DFT results

compound, space group, theory, remark, result
Cd2FeIrO6, P21/c, r2SCAN+U, -, largest local spin moment inside an integration sphere 3.94 Bohr magnetons; energy difference E_non-AM − EAM between the most stable non-altermagnetic and altermagnetic orders -13 meV per magnetic atom
CaAgSn2, Cmcm, r2SCAN meta-GGA, elastically unstable, theoretical density 6.38 g/cc
Bi2CuVO7, P-1, r2SCAN meta-GGA, -, hole effective mass at 10° from the normal to the bc plane 1.4 m_0; hole mass along an axis tilted 7° from [01−1] 2.7 m_0; hole mass along an axis tilted 10° from [011] 8.4 m_0
RaPa(PO4)2, C2/c, r2SCAN meta-GGA, -, magnetic moment 0.00 μB/atom
BaEu(CN2)Br2, Cm, r2SCAN meta-GGA, -, "a-axis hole mass mh,a 22 m_0"
Rb2K2ZnSb2, R-3m, r2SCAN+rVV10, -, shear elastic modulus 6.3 GPa; elastic modulus (E) 16.3 GPa; Poisson coefficient 0.30; theoretical density 3.02 g/cc; incompressibility K 13.5 GPa; universal anisotropy index A^U 1.9
Rb3BaMg2Cl9, P-3m1, r2SCAN+rVV10, -, Mg quadrupolar coupling magnitude 0.368 MHz; highest-frequency Mg NQR line 0.111 MHz
zincblende CoN, -, r2SCAN meta-GGA, -, mean Bader effective charge QB of Co 1.11 e; mean Bader effective charge QB of N -1.11 e
CsGdTe2, R-3m, r2SCAN+rVV10, -, Curie–Weiss θ -8.5 K
YScRuRh, F-43m, r2SCAN meta-GGA, -, mean Bader effective charge QB of Y 1.54 e; mean Bader effective charge QB of Sc 1.53 e; mean Bader effective charge QB of Ru -1.50 e; mean Bader effective charge QB of Rh -1.57 e
LaAuIn3, I4mm, r2SCAN meta-GGA, -, mean atomic volume 25.5 A^3/atom
Y4GaTeSe2, P2/m, r2SCAN+rVV10, -, N(EF) 0.42 per eV per atom
SrNi6Sn6, Immm, r2SCAN meta-GGA, -, bulk resistivity times mean free path along the axis where the product is largest 24.5 ×10⁻¹⁶ Ω m²
Nb4C3, R3m, r2SCAN meta-GGA, -, mean atomic volume 12.5 A^3/atom
La3Pd2PtSn3, P-62m, r2SCAN meta-GGA, "metallic, and in good metals electrons carry most of the heat", bulk-to-shear modulus ratio 2.09; speed of longitudinal sound waves 4.08 km/s; transverse elastic wave velocity vt 2.20 km/s; mean sound speed 2.46 km/s; Debye temperature 254 K; minimum phonon thermal conductivity 0.57 W/m-K
LaNi4P3, P4/mmm, r2SCAN meta-GGA, -, 3p-projected electron count per P site in the occupied bands 3.8; DOS-weighted average of E − EF over occupied P 3p states -4.66 eV
Ni3Ti-type HfPt3, -, r2SCAN meta-GGA, -, N(EF) 0.089 per eV per atom
MoNi14Al, P4/mmm, r2SCAN meta-GGA, -, distance between nearest nickel atoms 2.46 Å; shortest Mo–Ni bond length 2.49 Å; shortest Ni–Al bond length 2.49 Å
LiAg3Np2S6, C2/m, r2SCAN shifted to the HSE06 gap, -, calculated absorption onset energy minus bandgap 0.04 eV; direct absorption edge (α = 10 μm⁻¹) 1.87 eV; direct-transition absorption coefficient α(589 nm) 11 per μm; ideal PCE at 0.5 μm absorber thickness (direct transitions only) 29.4 %
CaMgIn, P4/nmm, r2SCAN meta-GGA, -, bulk resistivity times mean free path along the axis where the product is largest 64.4 ×10⁻¹⁶ Ω m²
Hf2TiPd9, P4/mmm, r2SCAN meta-GGA, -, density of states at the Fermi level with spin-orbit coupling 0.17 per eV per atom
MnCu4, I4/m, r2SCAN meta-GGA, -, second-order elastic constant C16 -26.3 GPa
ScMgRh2Ga2, P-3m1, r2SCAN meta-GGA, -, partial DOS of Sc 3d states at EF per eV and Sc atom 0.39; partial DOS of Rh 4d states at EF per eV and Rh atom 0.25; partial DOS of Ga 4s states at EF per eV and Ga atom 0.041; partial DOS of Ga 4p states at EF per eV and Ga atom 0.19
Sr2Zn2In, C2/c, r2SCAN meta-GGA, -, CIE 1976 lightness 84; CIE 1976 a* coordinate 0.00; CIELAB yellow-blue coordinate b* 8; C*ab 8